When trigonal Mo2GaCsO8 (#164) is calculated with r2SCAN, the energy of formation is -2.18 eV/atom.
We ran r2SCAN on orthorhombic RhCa2O3 (#71) and found that its states at the Fermi level per eV per atom of its element (Ca 3d) is 0.019, its states at the Fermi level per eV per atom of its element (Rh 4d) is 0.69 and its states at the Fermi level per eV per atom of its element (O 2p) is 0.074.
We ran r2SCAN+rVV10 on triclinic C13H11AgClN3 (#2) and found that its electrons per atom (filled shells, H 1s) is 0.7, its band centre from the valence band top (filled shells, H 1s) is -6.32 eV, its electrons per atom (filled shells, Cl 3p) is 5.7 and its band centre from the valence band top (filled shells, Cl 3p) is -2.12 eV.
We ran r2SCAN on SrCa2TeO6 (R-3) and found that its distance to the next valence band is 0.00 eV.